dirhodium phosphide (110) contact to YNiSb(110) by r2SCAN+rVV10 with HSE06 band edges (remark: this method failed a lab check: a barrier's change between two metals on one substrate) -> barrier height Φ_Bn 0.14 eV, barrier height Φ_Bp 0.26 eV
interface between iridium(111) and zirconia(111) (baddeleyite structure) by r2SCAN+rVV10 with HSE06 band edges -> barrier height Φ_Bn 1.93 eV
ScRh3(110) contact to beryllium telluride (110) by r2SCAN+rVV10 with HSE06 band edges (remark: this method failed a lab check: a barrier's change between two metals on one substrate) -> barrier height Φ_Bn 1.19 eV, barrier height Φ_Bp 1.20 eV
single-layer zirconium disulfide on a nickel disilicide (111) electrode by r2SCAN+rVV10 with HSE06 band edges (remark: this method failed a lab check: a barrier's change between two contacts, against spectra) -> barrier height Φ_Bn 0.433 eV, barrier height Φ_Bp 1.553 eV
LaZn on ZnO(0001) by r2SCAN with HSE06 band edges (remark: this method failed its lab check) -> barrier height Φ_Bn -0.79 eV, barrier height Φ_Bp 3.29 eV
Cu3Sn(100) contact to ScAlN2(010) [wurtzite (10-10)] by r2SCAN+rVV10 with HSE06 band edges (remark: this method failed a lab check: a barrier's change between two metals on one substrate) -> barrier height Φ_Bn 2.04 eV, barrier height Φ_Bp 2.16 eV
Mg on AlSb(001) by r2SCAN with HSE06 band edges (remark: this method failed a lab check: a barrier's change between two contacts on one III–V crystal; this method failed a lab check: a barrier's change between two nitrides or other such compounds on Si or Ge) -> barrier height Φ_Bn 0.78 eV, barrier height Φ_Bp 0.79 eV
aluminum(111) contact to gallium antimonide (110) by r2SCAN+rVV10 with HSE06 band edges (remark: this method failed a lab check: a barrier's change between two metals on one substrate) -> barrier height Φ_Bn 0.45 eV, barrier height Φ_Bp 0.16 eV; vs lab value: Al on GaSb: Schottky barrier for electrons 0.6 eV (300 K, n-type, highest reported value)
single-layer germanium monosulfide on a molybdenum disilicide (110) electrode by r2SCAN+rVV10 with HSE06 band edges (remark: the sheet didn't stay whole; this method failed a lab check: a barrier's change between two contacts, against spectra) -> barrier height Φ_Bn 0.949 eV, barrier height Φ_Bp 1.45 eV
molybdenum mononitride/aluminum nitride (000-1) metal-semiconductor junction by r2SCAN with HSE06 band edges (remark: this method failed its lab check) -> barrier height Φ_Bn 1.23 eV, barrier height Φ_Bp 4.38 eV
Er3Si5 on Si(001), with segregated Te by r2SCAN with HSE06 band edges (remark: this method failed its lab check; 4f levels left out) -> barrier height Φ_Bn 0.43 eV, barrier height Φ_Bp 0.69 eV
platinum silicide/silicon(001) metal-semiconductor junction, with Se segregated at the interface by r2SCAN with HSE06 band edges (remark: this method failed its lab check) -> barrier height Φ_Bn 0.43 eV, barrier height Φ_Bp 0.69 eV
RhSi on AlAs(001) by r2SCAN with HSE06 band edges (remark: this method failed a lab check: a barrier's change between two contacts on one III–V crystal; this method failed a lab check: a barrier's change between two nitrides or other such compounds on Si or Ge) -> barrier height Φ_Bn 0.90 eV, barrier height Φ_Bp 1.09 eV
interface between AgMg(110) and tin dioxide (110) (rutile structure) by r2SCAN+rVV10 with HSE06 band edges -> barrier height Φ_Bn -0.70 eV
Ti2AlC on AlGaAs2(001) by r2SCAN with HSE06 band edges (remark: this method failed a lab check: a barrier's change between two contacts on one III–V crystal; this method failed a lab check: a barrier's change between two nitrides or other such compounds on Si or Ge) -> barrier height Φ_Bn 0.77 eV, barrier height Φ_Bp 0.97 eV
Nb3Pb/SiGe(110) metal-semiconductor junction by r2SCAN with HSE06 band edges (remark: this method failed its lab check) -> barrier height Φ_Bn 0.70 eV, barrier height Φ_Bp 0.33 eV
scandium diboride (10-11) contact to CuBSe2(101) by r2SCAN+rVV10 with HSE06 band edges (remark: this method failed a lab check: a barrier's change between two metals on one substrate) -> barrier height Φ_Bn 1.56 eV, barrier height Φ_Bp 0.78 eV
zirconium diboride (10-11) contact to MgAl2C2(0001) by r2SCAN+rVV10 with HSE06 band edges (remark: this method failed a lab check: a barrier's change between two metals on one substrate) -> barrier height Φ_Bn 1.99 eV, barrier height Φ_Bp 0.53 eV
YO1.09N0.27 on silicon by r2SCAN with hybrid band edges (remark: a learned potential made the glass; this method failed its lab check) -> band offset CBM(Y1O1.09N0.27) − CBM(Si) 1.18 eV, band offset VBM(Si) − VBM(Y1O1.09N0.27) 1.503 eV
Pnnm PtGe2(101) on F-43m ScPdSb(100) by r2SCAN+rVV10 with HSE06 band edges (remark: this method failed a lab check: a barrier's change between two metals on one substrate) -> barrier height Φ_Bn 0.55 eV, barrier height Φ_Bp -0.15 eV
cobalt monosilicide/aluminum nitride (10-10) metal-semiconductor junction by r2SCAN with HSE06 band edges (remark: this method failed its lab check) -> barrier height Φ_Bn 2.77 eV, barrier height Φ_Bp 2.83 eV
interface between titanium(0001) and Sr-terminated strontium hafnate (101) (orthorhombic perovskite structure) by r2SCAN+rVV10 with HSE06 band edges -> barrier height Φ_Bn 1.27 eV
ruthenium dioxide (101) contact to praseodymium oxyselenide (0001) by r2SCAN+rVV10 with HSE06 band edges (remark: this method failed a lab check: a barrier's change between two metals on one substrate; 4f levels left out) -> barrier height Φ_Bn 2.25 eV, barrier height Φ_Bp 0.75 eV
nickel germanide (011) contact to gallium phosphide (110) by r2SCAN+rVV10 with HSE06 band edges (remark: this method failed a lab check: a barrier's change between two metals on one substrate) -> barrier height Φ_Bn 1.38 eV, barrier height Φ_Bp 0.83 eV
P63/mcm Zr5Si3(10-10) on P63/m Si3N4(10-10) by r2SCAN+rVV10 with HSE06 band edges (remark: this method failed a lab check: a barrier's change between two metals on one substrate) -> barrier height Φ_Bn 3.10 eV, barrier height Φ_Bp 2.70 eV
amorphous Be0.8Al0.2O1.1 on Si by r2SCAN with hybrid band edges (remark: a learned potential made the glass; this method failed its lab check) -> band offset CBM(Be0.8Al0.2O1.1) − CBM(Si) 2.09 eV, band offset VBM(Si) − VBM(Be0.8Al0.2O1.1) 4.794 eV
Pnma HfSi(001) on I41/a NbO2(101) by r2SCAN+rVV10 with HSE06 band edges (remark: this method failed a lab check: a barrier's change between two metals on one substrate) -> barrier height Φ_Bn 0.30 eV, barrier height Φ_Bp 1.22 eV
platinum silicide/silicon(001) metal-semiconductor junction, with Te segregated at the interface by r2SCAN with HSE06 band edges (remark: this method failed its lab check) -> barrier height Φ_Bn 0.44 eV, barrier height Φ_Bp 0.68 eV
YGe/zinc telluride (110) metal-semiconductor junction by r2SCAN with HSE06 band edges (remark: this method failed its lab check) -> barrier height Φ_Bn 1.01 eV, barrier height Φ_Bp 0.94 eV
indium(101) contact to germanium nitride (10-10) by r2SCAN+rVV10 with HSE06 band edges (remark: this method failed a lab check: a barrier's change between two metals on one substrate) -> barrier height Φ_Bn 2.11 eV, barrier height Φ_Bp 1.71 eV
LuB2 on α-Ga2O3(0001) by r2SCAN with HSE06 band edges (remark: this method failed its lab check) -> barrier height Φ_Bn -0.37 eV, barrier height Φ_Bp 5.00 eV
interface between tin(100) and SrO-terminated strontium titanate (001) (cubic perovskite structure) by r2SCAN+rVV10 with HSE06 band edges -> barrier height Φ_Bn 0.68 eV